Simulation summary

Compound	Symmetry	System	Theory	Remark	Work function Φ [eV]	observed
NiFe	-	(101) film, about 8 Å thick, with Mn for the outermost Fe	DFT (PBE)	-	4.65	-
HfSeTe	-	sheet	DFT (PBEsol)	doubtful	4.86	-
Hf4CN (010) surface	#65	11.4 Å thin film	r2SCAN+rVV10	-	3.60	-
MnGa (001) surface	#198	9.4 Å thin film	DFT (PBEsol)	-	4.33	-
ScCrC2 (11-20) surface	#194	4.9 Å thin film	DFT (PBE)	doubtful	3.54	-
rhombohedral Bi (11-20) surface	-	4.6 Å thin film	DFT (PBE)	-	4.03	Bi (rhombohedral, R-3m): work function = 4.34 eV
TaNbN2 (11-20) surface	#187	5.9 Å thin film	DFT (PBEsol)	-	3.99	-
AuInSe2	#160	nanosheet, 3 monolayers	DFT-LDA	doubtful	4.80	-
Mn3Zn2Al	P4/mmm	(110) surface, 7.8 Å film	DFT (PBE)	-	4.34	-
CaGeSi (11-20) surface	#160	11.8 Å thin film	DFT (PBE)	-	3.11	-
TiMo	Cmme	(010) surface, 6.8 Å film	DFT-LDA	-	4.93	-
CoNiCu (11-20) surface	#156	6.2 Å thin film	DFT (r2SCAN)	-	4.41	-
NbWTi2O8 (001) surface	#71	10.2 Å thin film	DFT (r2SCAN)	-	4.06	-
fluorite-type CoSi2 (111) surface	-	9.2 Å thin film	optB86b-vdW	-	5.31	CoSi2 (Fm-3m): work function = 4.4 eV
TaWSe4	-	nanosheet	DFT (PBE)	-	5.30	-
TiAl	-	(110) film, about 8 Å thick ({100} on the underlying cubic axes), with Hg for the outermost Al	DFT (PBEsol)	-	4.25	-
TiMoN (110) surface	#109	7.4 Å thin film	r2SCAN+D3(BJ)	-	3.44	-
CrB-type SrSi (001) surface	-	12.1 Å thin film	DFT (PBEsol)	-	2.90	-
GeBi2Se2Te2	R-3m	(10-11) surface, 10.7 Å film	DFT (PBEsol)	-	4.58	-
Ti5VC6	C2/m	(010) surface, 13.6 Å film	DFT (r2SCAN)	-	3.67	-
YSc2In3N6 (100) surface	#12	4.9 Å thin film	DFT (PBEsol)	-	4.23	-
NiAs-type NiBi (10-10) surface	-	10.9 Å thin film	DFT-LDA	-	4.25	-
WC-type TaN (11-20) surface	-	8.8 Å thin film	DFT (PBE)	-	4.44	TaN (phase not stated): work function = 4.3 eV (film, approximate, gate metal)
ZnTiSb2	#160	nanosheet, 3 monolayers	DFT-LDA	doubtful	4.70	-